gaseous NiPr, name: isopropylnitrene | binary-encounter-Bethe (BEB) theory on G0W0 levels//ωB97X-D3(BJ) (remark: this method missed its lab check) | maximum total electron-impact ionization cross section: 10.2 Å²